Within HSE06 ΔSCF on r2SCAN+rVV10 geometries, a surface Zn atom (bonded to 3 O, and to O of the adsorbate; 1.4 Å below the adsorbate-free surface's top heavy atom) beside the adsorbed product of the step O-SnMe(NMe2)2* + H2O → O-SnMe(NMe2)(OH)* + HNMe2 (earlier: SnMe(NMe2)3 binds at O-H and loses NMe2 as HNMe2) on hydroxylated wurtzite ZnO(0001), with 5.6 bridging OH per nm² (coverage 0.92 per nm²) (remark: its lab check passed, but had no case like this; the slab has an unscreened polarization field; the slab's own field lowers the top's lines by roughly 0.2 eV against the substrate's; the product may have lower forms) is found to have a core-level Zn 2p3/2 binding-energy shift (relative to the substrate's own line) of 0.13 eV.